Computed values

1. CuV2F12 (P-1, triclinic), 2D sheet, 2-layer slab: HSE06+D3(BJ) largest spin moment on one atom 0.849 μB
2. CuHgO2 (C2/m), (010) surface, 7.5 Å film: DFT-HSE06 largest spin moment on one atom 0.672 μB